Calculated properties

Compound & Space group & Theory & Formation energy per atom [eV per atom] \\
\hline
HgZn3Se2Te2 & R3m & DFT (PBEsol) & -0.4 \\